Task: estimate the r²SCAN shifted to the HSE06 gap result for tetragonal Cu2Te2O5Br2 (P-4, tetragonal).
Answer: ordinary refractive index at 589 nm 2.14 and refractive index along the c axis at 589 nm 2.29

Q: What does r²SCAN shifted to the HSE06 gap give for orthorhombic Ga3YCaO7 (Cmm2, orthorhombic)?
A: The refractive index n_a at 589 nm is 1.83, the refractive index along the b axis at 589 nm is 1.80 and the refractive index along the c axis at 589 nm is 1.85.

Q: What does r²SCAN+rVV10 shifted to the HSE06 gap give for BaAgScSe3 (Cmcm)?
A: The refractive index n_a at 589 nm is 3.06, the refractive index along the b axis at 589 nm is 2.88 and the refractive index along the c axis at 589 nm is 3.07.

Q: What does r²SCAN shifted to the HSE06 gap give for monoclinic CsAsIF3 (C2/m, monoclinic)?
A: The index of refraction at 589 nm along a principal axis tilted 3° from a is 1.73, the refractive index along the b axis at 589 nm is 1.88 and the n(589 nm) nearly ⊥ ab is 1.89.

Task: estimate the r²SCAN+rVV10 shifted to the HSE06 gap result for HgGaAlTe2Se2 (C2).
Answer: refractive index n_a at 589 nm 3.10, refractive index along the b axis at 589 nm 3.32 and index of refraction at 589 nm for light polarized perpendicular to the ab-plane 3.46

Q: What does r²SCAN+rVV10 shifted to the HSE06 gap give for monoclinic CePbRb2S4 (P2/m, monoclinic)?
A: The n(589 nm) nearly ⊥ ab is 2.38, the refractive index along the b axis at 589 nm is 2.82 and the index of refraction at 589 nm along a principal axis tilted 6° from a is 3.11.

Task: estimate the r²SCAN shifted to the HSE06 gap result for BiCuOS (C2221).
Answer: refractive index n_a at 589 nm 3.11, refractive index along the b axis at 589 nm 2.94 and refractive index along the c axis at 589 nm 3.05

Task: estimate the r²SCAN+rVV10 shifted to the HSE06 gap result for monoclinic C8H6N4O2 (P21/c, monoclinic).
Answer: index of refraction at 589 nm along a principal axis tilted 4° from a 1.61, n(589 nm) nearly ⊥ ab 1.97 and refractive index along the b axis at 589 nm 1.99

Q: What does r²SCAN+rVV10 shifted to the HSE06 gap give for monoclinic C9H15NO3 (P21, monoclinic)?
A: The index of refraction at 589 nm along a principal axis tilted 33° from a is 1.56, the refractive index along the b axis at 589 nm is 1.58 and the principal index of refraction at λ = 589 nm with vibration direction 33° from c is 1.64.

Task: estimate the r²SCAN+U shifted to the HSE06 gap result for monoclinic SnCoF4 (C2, monoclinic).
Answer: refractive index (589 nm, nearly ⊥ bc plane) 1.73, principal index of refraction at λ = 589 nm with vibration direction 3° from c 1.78 and refractive index along the b axis at 589 nm 1.87

Task: estimate the r²SCAN+rVV10 shifted to the HSE06 gap result for monoclinic InCd2LiSe4 (Cm, monoclinic).
Answer: refractive index along the b axis at 589 nm 2.56, principal index of refraction at λ = 589 nm with vibration direction 10° from c 2.61 and index of refraction at 589 nm along a principal axis tilted 18° from a 2.66

Task: estimate the r²SCAN shifted to the HSE06 gap result for trigonal NiNaIO6 (P312, trigonal).
Answer: ordinary refractive index at 589 nm 2.42 and refractive index along the c axis at 589 nm 2.01

Task: estimate the r²SCAN+U+rVV10 shifted to the HSE06 gap result for VOI (Pmmn).
Answer: refractive index n_a at 589 nm 2.52, refractive index along the b axis at 589 nm 2.34 and refractive index along the c axis at 589 nm 2.55

Q: What does r²SCAN+rVV10 shifted to the HSE06 gap give for monoclinic Sn2BrCl3 (C2/m, monoclinic)?
A: The index of refraction at 589 nm along a principal axis tilted 18° from a is 2.07, the principal index of refraction at λ = 589 nm with vibration direction 42° from c is 2.22 and the refractive index along the b axis at 589 nm is 2.25.

Task: estimate the r²SCAN+rVV10 shifted to the HSE06 gap result for orthorhombic InRbBr2 (Pmmn, orthorhombic).
Answer: refractive index n_a at 589 nm 2.02, refractive index along the b axis at 589 nm 2.16 and refractive index along the c axis at 589 nm 2.01

Q: What does r²SCAN+rVV10 shifted to the HSE06 gap give for rhombohedral HoTlSe2 (R-3m, rhombohedral)?
A: The ordinary refractive index at 589 nm is 2.97 and the refractive index along the c axis at 589 nm is 3.11.

Task: estimate the r²SCAN shifted to the HSE06 gap result for monoclinic NH4Y(SO4)2·H2O (P21/c, monoclinic).
Answer: refractive index along the b axis at 589 nm 1.60, index of refraction at 589 nm along a principal axis tilted 53° from a 1.62 and principal index of refraction at λ = 589 nm with vibration direction 23° from c 1.62

Task: estimate the r²SCAN+rVV10 shifted to the HSE06 gap result for RbGdSe2 (R-3m).
Answer: ordinary refractive index at 589 nm 2.49 and refractive index along the c axis at 589 nm 2.33

Task: estimate the r²SCAN+U shifted to the HSE06 gap result for rhombohedral FeBi25O39 (R3, rhombohedral).
Answer: ordinary refractive index at 589 nm 2.47 and refractive index along the c axis at 589 nm 2.48

Task: estimate the r²SCAN+U+rVV10 shifted to the HSE06 gap result for monoclinic MoAgCl4 (C2/c, monoclinic).
Answer: refractive index (589 nm, nearly ⊥ bc plane) 2.00, principal index of refraction at λ = 589 nm with vibration direction 7° from c 2.11 and index of refraction at 589 nm for light polarized almost perpendicular to the ac-plane 2.11

Task: estimate the r²SCAN+rVV10 shifted to the HSE06 gap result for monoclinic C14H16CdN2O6 (P21/c, monoclinic).
Answer: refractive index along the b axis at 589 nm 1.63, index of refraction at 589 nm along a principal axis tilted 15° from a 1.74 and principal index of refraction at λ = 589 nm with vibration direction 49° from c 1.83

Q: What does r²SCAN shifted to the HSE06 gap give for monoclinic Rb4P2S6·6H2O (P21/c, monoclinic)?
A: The index of refraction at 589 nm along a principal axis tilted 56° from a is 1.81, the principal index of refraction at λ = 589 nm with vibration direction 32° from c is 1.87 and the refractive index along the b axis at 589 nm is 1.87.

Task: estimate the r²SCAN shifted to the HSE06 gap result for Cs2Ca(TeO3)2 (R-3m).
Answer: ordinary refractive index at 589 nm 1.90 and refractive index along the c axis at 589 nm 1.76

Q: What does r²SCAN shifted to the HSE06 gap give for rhombohedral RuIn3Na4O8 (R-3m, rhombohedral)?
A: The ordinary refractive index at 589 nm is 2.16 and the refractive index along the c axis at 589 nm is 1.89.